Simulation summary

At the GGA-PBE level, Fe2S3 (R-3c) (+1.6% equibiaxial strain in (0001)) shows an average in-plane stress (tensile positive) of 4.317 GPa.
At the GGA-PBE level, In2GaSb3 (I-4m2) (+3% equibiaxial strain in (001)) shows an average in-plane stress (tensile positive) of 1.569 GPa.
According to r²SCAN, GeSi5 (Cm) (+2.4% (001) biaxial strain, out-of-plane dimension fixed) has an average in-plane stress (tensile positive) of 4.752 GPa.
According to r²SCAN, LiCaGa (P-6m2) (-1.6% biaxial strain in the (0001) plane) has an average in-plane stress (tensile positive) of -1.383 GPa.